DFT results

Cu2MoO4 (I41/amd) | PBE | formation energy -1.3 eV/atom
BaGe4Pd4 (I422), compare: mixture | PBEsol | volume in PBEsol 19.62 Å³ per atom | formation energy in PBEsol -0.586 eV per atom
CoOs2Ta2V3 (Pm) | r2SCAN | largest atomic moment 1.27 μB | magnetisation 0.00 T | size of the spin polarisation at Fermi level 0.0 % | lead of parallel spins over the best other order -17 meV per magnetic atom
AgKO2 (Cmcm), temperature: 300 | Boltzmann equation in PET-MAD, on a structure that the potential relaxed and DFT didn't | share of the lattice thermal conductivity that is tunnelling between modes at 300 K by the Boltzmann equation in a learned potential 5 % | share of the heat-carrying phonons' scattering that is by four-phonon collisions at 300 K by the Boltzmann equation in a learned potential 16 % | free path beyond which half of the heat is carried at 300 K by the Boltzmann equation in a learned potential 8.5 nm